Computed values

an O vacancy with added S near the interface of Al2O3 on GaN(0001), 0.8 Å into the amorphous Al2O3 from interface 1, the Ga face, (0001), of GaN against Al2O3 by HSE06 (remark: one site in one model) -> net magnetic moment (spin only) in charge state +2 0.00 μB, length of the shortest bond formed by the S atom, with O, charge state +2 1.584 angstrom, IAO partial charge on S (charge state +2) 0.45 e
N vacancy with added H near the Al2O3/Al0.25Ga0.75N(0001) interface, interface 1 (Al2O3 on Ga-polar Al0.25Ga0.75N(0001)), 1.5 Å into the Al0.25Ga0.75N by HSE06 (remark: one site in one model) -> net magnetic moment (spin only) in charge state +1 1 μB, length of the shortest bond formed by the H atom, with Ga, charge state +1 1.669 angstrom, IAO partial charge on H (charge state +1) -0.17 e, largest local magnetic moment by Hirshfeld analysis, on Ga, charge state +1 0.22 μB
Ge vacancy near the GeO2/Ge(001) interface, d = 2.1 Å into Ge from interface 1, 4 bonded Ge neighbours by HSE06 (remark: one site in one model; the defect moves or rebonds away from this site) -> net magnetic moment (spin only) in charge state 0 0.00 μB, shortest Ge-Ge distance across the vacancy in charge state 0 2.50 angstrom
O vacancy with added H and OH near the interface of SiO2 on the polar faces of 4H-SiC, 0.9 Å into the amorphous SiO2 from interface 1, the Si face (0001) of 4H-SiC against SiO2 by HSE06 (remark: one site in one model) -> net magnetic moment (spin only) in charge state 0 0.00 μB
Hf on Si's site near the interface of monoclinic HfO2(001) on amorphous SiO2, 2.6 Å into the amorphous SiO2 from interface 2, at a site bonded to 4 O by HSE06 (remark: one site in one model) -> net magnetic moment (spin only) in charge state 0 0.00 μB, length of the shortest bond formed by the Hf atom, with O, charge state 0 1.882 angstrom, IAO partial charge on Hf (charge state 0) 1.68 e
C substituting for an inner N atom in freestanding single-layer MoSi2N4 by HSE06 (remark: such sites, shapes and spins missed their lab check) -> total spin magnetisation (q = -1) 0.0 μB, nearest-neighbor distance of the C atom (to Si) in the -1 charge state 1.79 angstrom, C Bader charge, charge state -1 -1.69 e
substitutional Ga on the As site near the interface of HfO2 on GaAs(110), 5.2 Å into the GaAs from interface 1, the upper (110) face of GaAs against HfO2, site bonded to 4 Ga by HSE06 (remark: one site in one model) -> net magnetic moment (spin only) in charge state +1 1 μB, shortest interatomic distance from the Ga atom to a bonded neighbor, Ga, charge state +1 2.400 angstrom, IAO partial charge on Ga (charge state +1) 0.03 e, largest local magnetic moment by Hirshfeld analysis, on Ga, charge state +1 0.24 μB
As vacancy with added NH near the interface of Al2O3 on As-terminated In0.5Ga0.5As(001), d = 1.1 Å into In0.5Ga0.5As, interface 1: upper As-term. In0.5Ga0.5As(001)/Al2O3 by HSE06 (remark: one site in one model) -> net magnetic moment (spin only) in charge state 0 1 μB, largest local magnetic moment by Hirshfeld analysis, on In, charge state 0 0.39 μB
an extra Ga atom in silicon-rich hydrogenated amorphous silicon nitride (SiN:H) with 13% H, charge +3, mean over cells' lowest sites by r²SCAN (remark: the glass is a bond-switching model; charge or spin leaves the guest in some cells) -> total magnetic moment 0.0 μB
V_Al near the interface of coherently strained Al0.25Ga0.75N on GaN(0001), Al0.25Ga0.75N side of interface 2, which is the N-polar (000-1) face of GaN, 3.5 Å in, 4 N nearest neighbours by HSE06 (remark: one site in one model) -> net magnetic moment (spin only) in charge state 0 3 μB, shortest N-N distance across the vacancy in charge state 0 3.44 angstrom, largest local magnetic moment by Hirshfeld analysis, on N, charge state 0 0.62 μB